Computed values

1. amorphous SiO2 with 1.4 free OH per nm², etch step (*O)3Si(OH) + HF(g) → (*O)2SiF(OH) + *OH (HF breaking the Si-O back bond), at the Si that starts bonded to O at 1.62, O at 1.63, O at 1.65 and O at 1.66 Å, whose 1.66 Å bond breaks, 1.45 nm² cell: transition-state theory on HSE06-D3(BJ)//r2SCAN+rVV10 with a CCSD(T) cluster correction (remark: r2SCAN+rVV10 missed its lab check on barriers; one patch of a glass that a learned potential made; one site of one small amorphous model; the surface is metastable, as it has a lower form) log10 of the rate constant in s⁻¹ for reaction from the adsorbed state at 25 °C -3.2, log10 of the rate constant in s⁻¹ for reaction from the adsorbed state at 250 °C 3.2, log10 of the rate constant in s⁻¹ for reaction from the adsorbed state at 600 °C 6.6
2. β-Si3N4(0001) with mixed NH2 (6.0 per nm²) and NH (6.0 per nm²) termination, reaction N-H* + Mn(iPr-amd)2 → N-Mn(iPr-amd)* + HiPr-amd (first ligand exchange; iPr-amd = N,N'-diisopropylacetamidinato), 1.50 nm² cell: transition-state theory on r2SCAN+rVV10 (remark: this method missed its lab check on barriers; a higher saddle may lie on the way; the products lie above the transition state) log10 of the rate constant in s⁻¹ from the adsorbed state at 100 °C 8.3, log10 of the rate constant in s⁻¹ from the adsorbed state at 200 °C 9.2, log10 of the rate constant in s⁻¹ from the adsorbed state at 300 °C 9.9, log10 of the rate constant in s⁻¹ from the adsorbed state at 400 °C 10.3
3. H-covered Si(111), reaction GeH3SiH3(g) + H* → SiH3* + GeH4(g) (exchange with a surface group; the molecule's Si atom gives one of its own H atoms to the leaving group, and takes the surface's) at a surface Si atom, 1.15 nm² cell: transition-state theory on HSE06-D3(BJ)//r2SCAN+rVV10 with a CCSD(T) cluster correction (remark: not checked against measurements) log10 of the rate constant (s⁻¹) for reaction from the adsorbed state at 800 °C 2.9